First-principles data

SCAN run on K2NaAgF6 in Fm-3m (remark: doubtful: it includes the strain energy of another functional's geometry) finished: enthalpy of formation = -2.3 eV/atom
PBEsol run on AgIr2Sn2 in P-3m1 finished: enthalpy of formation = 0.0 eV/atom
r²SCAN run on Sn2GeSiO8 in Cmmm finished: enthalpy of formation = -2.0 eV/atom
WC run on AuAlS2 in P2/c finished: enthalpy of formation = -0.7 eV/atom
PBEsol run on Ti2HfMoC4 in P2/m finished: enthalpy of formation = -0.7 eV/atom
vdW-DF2 run on Li5InF8 in I-4m2 finished: enthalpy of formation = -3.1 eV/atom
r²SCAN+rVV10 run on TlHSe in Pm finished: enthalpy of formation = -0.2 eV/atom
RPA@r²SCAN run on LiNbOsSi in F-43m finished: enthalpy of formation = -0.5 eV/atom
LDA run on Al2In2PAsSb2 in Cm finished: enthalpy of formation = -0.2 eV/atom
PBEsol+D3 run on Ag2AuIn in F-43m (remark: doubtful: it includes the strain energy of another functional's geometry) finished: enthalpy of formation = -0.1 eV/atom
r²SCAN run on Na2ScO6Br in R-3 finished: enthalpy of formation = -1.3 eV/atom
GAM run on Pd2AgZn in Fm-3m finished: enthalpy of formation = -0.3 eV/atom
r²SCAN run on InGaAs2 in Cm finished: enthalpy of formation = -0.4 eV/atom
PBEsol run on MoCoAl2 in P4/mmm (remark: not the ground state; doubtful) finished: enthalpy of formation = -0.2 eV/atom
HSE06 run on PdCuZn4 in C2/m finished: enthalpy of formation = -0.3 eV/atom
r²SCAN run on La2PtPdP2 in P-6m2 finished: enthalpy of formation = -1.5 eV/atom
PET-OMat-S (machine-learned potential) run on Na2TlBiI3Br3 in P1 finished: enthalpy of formation = -1.1 eV/atom
PBEsol+D3(BJ) run on InAl3AsSb3 in R3m (remark: doubtful: it includes the strain energy of another functional's geometry) finished: enthalpy of formation = 0.0 eV/atom
r²SCAN run on SrZrO3 in P63/mmc finished: enthalpy of formation = -3.5 eV/atom; vs lab value: SrZrO3 (Pnma): formation enthalpy = -1767.3 kJ/mol (298 K)
r²SCAN run on NaAlS2 in I-42d finished: enthalpy of formation = -1.4 eV/atom
PET-OMat-S (machine-learned potential) run on CoAu2AgIn in P3m1 finished: enthalpy of formation = 0.1 eV/atom
HSE06 run on K2InBiI5Br in P1 finished: enthalpy of formation = -1.1 eV/atom
PBEsol run on Hf6AuSn in Pm-3 finished: enthalpy of formation = -0.3 eV/atom
RPA@r²SCAN run on SrBaPCl in P3m1 finished: enthalpy of formation = -1.8 eV/atom
HSE06 run on Zr2AgAl in P4/mmm finished: enthalpy of formation = -0.3 eV/atom
PET-OMat-S (machine-learned potential) run on ZrGaAl2 in I4/mmm finished: enthalpy of formation = -0.5 eV/atom
LDA run on KAgC2 in P4/mmm finished: enthalpy of formation = 0.6 eV/atom
HSE06 run on CuRh2Al in Fm-3m finished: enthalpy of formation = -0.7 eV/atom
PET-OMat-S (machine-learned potential) run on KLaIn2Br6 in R3 finished: enthalpy of formation = -1.6 eV/atom
r²SCAN+D4 run on PNS in P32 finished: enthalpy of formation = -0.2 eV/atom
r²SCAN run on RhIn2 in Fm-3m finished: enthalpy of formation = -0.4 eV/atom
SevenNet-l3i5 (machine-learned potential) run on cubic perovskite YAlO3 finished: enthalpy of formation = -3.2 eV/atom; vs lab value: YAlO3 (perovskite, Pnma): formation enthalpy = -1813.4 kJ/mol (298 K)